crystal; symmetry; case; functional; remark; result
Ca2HfGeO6; I4/m; -; LDA; -; volume 11.2 Å³ per atom
FeRhCu2; P4/mmm; -; PBEsol; -; volume 12.1 Å³ per atom
CsNbCl3; P6_3/mmc; with the lattice vectors of CsVCl3; r2SCAN; -; "mean distance to the nearest neighbour 2.804 Å; mean distance from the Nb site to its 6 nearest neighbours 2.598 Å"
TaMo3S8; Imm2; -; GFN1-xTB (tight binding); doubtful: it relaxed to a cell whose proportions differ from the given one's by over 8%; density of states within about 0.4 eV of the Fermi level 0.337 states/eV per atom